Simulation summary

## O vacancy near the interface of SiO2 on both polar faces of 4H-SiC, 5.2 Å into the amorphous SiO2 from interface 1, the Si face, (0001), of 4H-SiC against SiO2, total charge 0, reaction: Si-Si + NH3 → Si-NH2 + H-Si
DFT (r2SCAN) results
remark: one path at one site in one model; an end point may not be fully relaxed; more than one step, with one saddle converged; not checked against measurements
energy of the transition state with respect to the neutral site plus free NH3: 0.86 eV